{"formula": "KBr₂", "sg": "No. 12", "case": "ε_biax = +4.5% in the (100) plane, all other strains zero", "xc": "PBEsol", "remark": "without LO-TO splitting", "maximum zone-center phonon frequency (no LO-TO splitting) [cm-1]": 203}
{"formula": "AgCuAsO4", "sg": "I-4", "case": "+1.5% shear strain between [100] and [001]", "xc": "SevenNet-0 (machine-learned potential)", "remark": "without LO-TO splitting", "maximum zone-center phonon frequency (no LO-TO splitting) [cm-1]": 691}
{"formula": "Rb₃TlCl₄", "sg": "No. 139", "case": "+1.5% equibiaxial strain in (100)", "xc": "PBEsol", "remark": "without LO-TO splitting", "maximum zone-center phonon frequency (no LO-TO splitting) [cm-1]": 133}
{"formula": "In₃GaN₂As₂", "sg": "No. 156", "xc": "PET-MAD-S 1.6 (machine-learned potential)", "remark": "without LO-TO splitting", "maximum zone-center phonon frequency (no LO-TO splitting) [cm-1]": 542}
{"formula": "tin monocarbide", "sg": "No. 160", "xc": "PBEsol", "remark": "without LO-TO splitting", "maximum zone-center phonon frequency (no LO-TO splitting) [cm-1]": 652}
{"formula": "CaBiO₃", "sg": "No. 146", "case": "under 5 GPa", "xc": "r²SCAN+D3(BJ)-ATM", "remark": "without LO-TO splitting", "maximum zone-center phonon frequency (no LO-TO splitting) [cm-1]": 632}
{"formula": "1T-hafnium(IV) selenide", "case": "uniaxially strained by +1.6% along [1-100]", "xc": "vdW-DF3-opt1", "remark": "without LO-TO splitting", "maximum zone-center phonon frequency (no LO-TO splitting) [cm-1]": 213}
{"formula": "Sr2LaBiO6", "sg": "R-3", "xc": "AM05", "remark": "without LO-TO splitting", "maximum zone-center phonon frequency (no LO-TO splitting) [cm-1]": 597}